- initially bare monoclinic HfO2(-111), then modified (added HF: 1.5 per nm²), recoil ejection of F from the surface, kick along the outward normal to the F atom, which has 1 F-Hf bond to the surface and lies 0.07 Å below the highest atom, 1.31 nm² cell at 0 K: DFT (r2SCAN) pre-recoil F–Hf bond distance between the kicked species and the surface 1.96 Å, Bader effective charge of the struck fluorine atom before momentum transfer -0.74 e, average QTAIM charge of the Hf atoms directly bonded to it before the impulse 2.66 e